Computed values

Zr3CoNi2Al3 [P-62m] by DFT-PBEsol (remark: without LO-TO splitting) => highest phonon wavenumber at q = 0 (without LO–TO splitting) 338 1/cm